DFT results

(100) face of bare copper, ordered monolayer of the phosphonic acid C11H25O3P (R-PO(OH)2 → RPO3H* + ½ H2, R = undecyl), 5.26 molecules per nm², 2 per cell by rev-vdW-DF2 (remark: this kind of calculation missed its lab check; a proton has passed between the heads, so the equation gives their average form) → height of the monolayer's topmost atom above that of the uncoated surface, excluding hydrogen atoms 16.0 Å